Calculated properties

| crystal | case | functional | remark | E_f (q = +1) [eV] | E_f (q = 0) [eV] | E_f (q = -1) [eV] |
|---|---|---|---|---|---|---|
| nitrogen substituting for oxygen in amorphous InGaZnO4 | EF = EC, μ = ½E(N2) and ½E(O2), site with original d(O–Ga) = 1.89 Å, d(O–Zn) = 2.02 Å, d(O–In) = 2.18 Å | HSE06 (relaxed in HSE06) | a learned potential made the glass; not checked against measurements, and a related check on crystals missed; one site in one model | 5.87 | 4.52 | 3.58 |